Within r2SCAN+D4, 1T-VS2 (remark: the magnetic order is undecided) is found to have a magnetic moment of 0.3 μB/atom. Within r2SCAN, Ba3Si2O7 (space group P63/mmc, #194) is found to have a magnetic moment of 0.0 μB/atom. Within r2SCAN+U, Ni4Ta7VO24 (space group P1, #1) is found to have a magnetic moment of 0.0 μB/atom. Sc2TiN3 (space group P4/nmm, #129) was studied in LAK, where its magnetic moment equals 0.0 μB/atom. Nb3W2Si3C (space group P63/mcm, #193) was studied in r2SCAN, where its magnetic moment equals 0.0 μB/atom. HfTi2TaVC5 (space group Cm, #8) was studied in r2SCAN (remark: the magnetic order is undecided), where its magnetic moment equals 0.0 μB/atom. Within r2SCAN, Zr4W3Mo3Re2 (space group C2/m, #12) is found to have a magnetic moment of 0.0 μB/atom. MgNiIr (space group Imma, #74) was studied in r2SCAN (remark: the magnetic order is undecided), where its magnetic moment equals 0.0 μB/atom. HfO2 (space group Pa-3, #205) was studied in r2SCAN, where its magnetic moment equals 0.0 μB/atom. Within r2SCAN, AgAu2Al3O6 (space group Cmcm, #63) is found to have a magnetic moment of 0.0 μB/atom. Sb3AsI12Br8Cl24 (space group P-1, #2) was studied in r2SCAN+D4, where its magnetic moment equals 0.0 μB/atom. BaSrI4 (space group P2/m) was studied in r2SCAN+rVV10, where its magnetic moment equals 0.0 μB/atom. Ni2Ir3Zn3 (space group Cmmm) was studied in r2SCAN (remark: the magnetic order is undecided), where its magnetic moment equals 0.1 μB/atom. Within r2SCAN+rVV10, LiMg3AlTeSe4 (space group R-3m) is found to have a magnetic moment of 0.0 μB/atom. Li5InO4 (space group Pmmn) was studied in HSE06, where its magnetic moment equals 0.0 μB/atom. Cu2BeSnTe4 (space group I-4, #82) was studied in HSE06+D3, where its magnetic moment equals 0.0 μB/atom. KCr20S32 (space group P2/m, #10) was studied in r2SCAN (remark: the magnetic order is undecided), where its magnetic moment equals 0.8 μB/atom. Within r2SCAN, KSiON (space group Cmce, #64) is found to have a magnetic moment of 0.0 μB/atom. Within r2SCAN+rVV10, Cs2HgSnS4 (space group C2/c, #15) is found to have a magnetic moment of 0.0 μB/atom. Ac2S3 (space group Pnma, #62) was studied in r2SCAN, where its magnetic moment equals 0.0 μB/atom. Within r2SCAN, CsNaSn2O3 (space group R32, #155) is found to have a magnetic moment of 0.0 μB/atom. Within r2SCAN+rVV10, Mn3In2Cl8 (space group P63mc) is found to have a magnetic moment of 0.0 μB/atom. Within r2SCAN+U, Ca2Fe2O5 (space group P-3m1, #164) is found to have a magnetic moment of 0.0 μB/atom. Cs4Tl2PbHg8CdS16 (space group F222, #22) was studied in r2SCAN, where its magnetic moment equals 0.0 μB/atom. Within r2SCAN+rVV10, GeP2N4 (space group Pna21, #33) is found to have a magnetic moment of 0.0 μB/atom. Within r2SCAN, Ca2MgIr2 (space group P4/mbm, #127) is found to have a magnetic moment of 0.0 μB/atom. CsIn2Te4 (space group P-1) was studied in r2SCAN+rVV10, where its magnetic moment equals 0.0 μB/atom. Sr16CuCr7W8O48 (space group P-1) was studied in r2SCAN+U, where its magnetic moment equals 0.1 μB/atom. Within r2SCAN, Ruddlesden-Popper Ba2ZrO4 (space group I4/mmm, #139) is found to have a magnetic moment of 0.0 μB/atom. Within r2SCAN, Ba3PtZrSe4S2 (space group Cc) is found to have a magnetic moment of 0.0 μB/atom. Y2ThPt (space group Pnma, #62) was studied in r2SCAN (remark: the magnetic order is undecided), where its magnetic moment equals 0.2 μB/atom. Ti2Sn2N (space group P-3m1, #164) was studied in r2SCAN, where its magnetic moment equals 0.0 μB/atom.